Calculated properties

With HSE06 (partly with r2SCAN force constants) + T-matrix, we obtain for substitutional Te (Te_Ge) in diamond-cubic Ge (charge +1, 1 unpaired electron) (remark: not checked against measurements; leaves out scattering by the defect's spin or reorientation; from a small supercell, whose images affect the defect strongly) a lowest resonant phonon-scattering frequency (sharp or broad, from the scattering phase shifts) of 1.9 THz.